Calculated properties

Task: estimate the HSE06 result for Sr4ZnO5 (I4/m).
Answer: theoretical band gap 4.03 eV

Q: What does r2SCAN+D3(BJ) give for GeTiSe3 (R-3, rhombohedral)?
A: The a is 6.363 Å, the unit-cell parameter c is 19.42 Å, the ρ is 5.230 g cm⁻³, the average nearest-neighbor distance is 2.422 Å, the minimum first-shell coordination distance d_min of Ti is 2.624 Å and the longest Ti–X distance (X = first-shell neighbor) is 2.627 Å.